Calculated properties

- ordered Zr0.5Ti0.5O2 (space group No. 119), (100) slab, d_slab = 5.9 Å: GGA-PBE valence band maximum below the vacuum level 6.63 eV